Simulation summary

Calculations on a surface Mo atom (bonded to 10 Mo, and to N of the adsorbate; 0.1 Å above the adsorbate-free surface's top heavy atom; one of 2 alike) beside the adsorbed product of the step SiH3(NiPr2) → SiH3* + NiPr2* on adsorbate-free Mo (110) facet (coverage = 0.89/nm2) with r2SCAN ΔSCF on r2SCAN+rVV10 geometries (remark: its lab check passed, but had no case like this; the product may have lower forms) yield a Mo 3d5/2 binding energy (referenced to the Fermi level, calibrated to one measured line) of 227.81 eV, a XPS chemical shift of Mo 3d5/2 from the substrate component of -0.08 eV, a Mo 3d5/2 core-level shift excluding final-state screening, relative to the same line of the substrate of 0.02 eV and a final-state contribution to the Mo 3d5/2 core-level shift relative to the substrate peak of -0.10 eV.